Calculated properties

1. LuIr$_{3}$B$_{2}$ (lutetium iridium boride) (space group P6/mmm), Sc$_{\mathrm{Lu}}$ defect, 1-in-6 replacement: DFT (PBEsol) ΔE$_{sub}$ 0.3 eV
2. InGaSe2 (space group P-6m2), S substituting for Se (site 2 of 4), 1 in 24: r²SCAN+D4 ΔE$_{sub}$ -0.1 eV
3. intermetallic Ti$_{6}$FeIn$_{2}$ (space group P-62m), Zr$_{\mathrm{Ti}}$ defect (13-fold site), 1-in-18 replacement: r²SCAN-L (remark: doubtful: it includes the strain energy of another functional's geometry) ΔE$_{sub}$ 0.0 eV
4. HfZrNi2Ge4 (space group P4mm), Y substituting for Zr, 1 in 4: DFT (PBEsol) ΔE$_{sub}$ 0.1 eV
5. Ga$_{3}$NAs$_{2}$ (space group C222$_{1}$), In$_{\mathrm{Ga}}$ defect (next to 2 N), 1-in-12 replacement: PBEsol+D3(BJ) (remark: doubtful: it includes the strain energy of another functional's geometry) ΔE$_{sub}$ 0.5 eV
6. intermetallic Sr$_{3}$Au$_{2}$ (space group R-3), In$_{\mathrm{Au}}$ defect, 1-in-12 replacement: SOGGA (remark: doubtful: it includes the strain energy of another functional's geometry) ΔE$_{sub}$ 0.9 eV
7. PtPd3Ni4Si8 (space group Pm), Co substituting for Ni (10-fold site), 1 in 8: r2SCAN meta-GGA ΔE$_{sub}$ 0.0 eV
8. Zn$_{3}$MgSi$_{2}$O$_{8}$ (space group Imm2), Al$_{\mathrm{Mg}}$ defect, 1-in-4 replacement: DFT-LDA (remark: doubtful: it includes the strain energy of another functional's geometry) ΔE$_{sub}$ 1.5 eV
9. Ag2CdSnS4 (space group I-42m), Bi substituting for S, 1 in 16: r2SCAN meta-GGA ΔE$_{sub}$ 2.0 eV
10. intermetallic Ir$_{5}$Al (space group Cmmm), Pt$_{\mathrm{Ir}}$ defect (site 1 of 3), 1-in-30 replacement: DFT (PBEsol) ΔE$_{sub}$ -0.3 eV
11. intermetallic Ba$_{2}$Zn$_{4}$In$_{3}$Sn (space group P-4m2), Au$_{\mathrm{Zn}}$ defect (site 2 of 3), 1-in-16 replacement: WC (remark: doubtful: it includes the strain energy of another functional's geometry) ΔE$_{sub}$ -0.6 eV
12. 2H-WS$_{2}$ (space group P6$_{3}$/mmc), Si$_{\mathrm{S}}$ defect, 1-in-16 replacement: r²SCAN+rVV10 ΔE$_{sub}$ 4.0 eV
13. Sn$_{2}$Pb$_{8}$Se$_{5}$Te$_{5}$ (space group P1), S$_{\mathrm{Te}}$ defect (site 2 of 5), 1-in-10 replacement: PET-MAD-S 1.6 (machine-learned potential) ΔE$_{sub}$ -0.2 eV
14. LaCo$_{4}$B (lanthanum cobalt boride) (space group P6/mmm), Y$_{\mathrm{La}}$ defect (18-fold site), 1-in-6 replacement: PET-OMat-S (machine-learned potential) ΔE$_{sub}$ -0.7 eV
15. Na$_{2}$CaSnBr$_{6}$ (sodium calcium tin bromide) (space group R3), Mg$_{\mathrm{Na}}$ defect (site 2 of 2), 1-in-6 replacement: PBEsol+D3(BJ) ΔE$_{sub}$ 1.4 eV
16. CaV$_{2}$O$_{5}$ (calcium vanadium oxide) (space group Pmmn), Sc$_{\mathrm{V}}$ defect, 1-in-8 replacement: r²SCAN+rVV10 (remark: doubtful: it includes the strain energy of another functional's geometry) ΔE$_{sub}$ -1.5 eV
17. intermetallic RbKSn$_{2}$Bi$_{2}$ (space group P3m1), Sb$_{\mathrm{Bi}}$ defect (site 2 of 2), 1-in-8 replacement: mBEEF (remark: doubtful: it includes the strain energy of another functional's geometry) ΔE$_{sub}$ -0.2 eV
18. TiRuSi (titanium ruthenium silicide) (space group Pnma), Hf$_{\mathrm{Ti}}$ defect, 1-in-8 replacement: r²SCAN+SOC ΔE$_{sub}$ -0.2 eV
19. TaTi$_{2}$C$_{3}$ (tantalum titanium carbide) (space group P-3m1), B$_{\mathrm{C}}$ defect (next to 3 Ta and 3 Ti), 1-in-12 replacement: optPBE-vdW (remark: doubtful: it includes the strain energy of another functional's geometry) ΔE$_{sub}$ 0.6 eV
20. In6As5Sb (space group C2), Hg substituting for In (next to 4 As), 1 in 24: r2SCAN meta-GGA (remark: doubtful: it includes the strain energy of another functional's geometry) ΔE$_{sub}$ 1.4 eV
21. monoclinic InVO4 (space group C2/m), Hf substituting for V (site 1 of 2), 1 in 4: r2SCAN meta-GGA (remark: doubtful: it relaxed to a cell whose proportions differ from the given one's by over 8%) ΔE$_{sub}$ 0.1 eV
22. wurtzite-stannite SnHgAg$_{2}$Se$_{4}$, Mo$_{\mathrm{Ag}}$ defect, 1-in-8 replacement: TM (remark: doubtful: it includes the strain energy of another functional's geometry) ΔE$_{sub}$ 1.4 eV
23. γ′-Ni3Al (space group Pm-3m), Mn substituting for Al, 1 in 8: DFT-LDA (remark: doubtful: it includes the strain energy of another functional's geometry) ΔE$_{sub}$ 2.0 eV
24. Nb$_{5}$C$_{4}$N (space group R-3m), S$_{\mathrm{N}}$ defect, 1-in-4 replacement: HSE06 hybrid DFT (remark: doubtful) ΔE$_{sub}$ 1.2 eV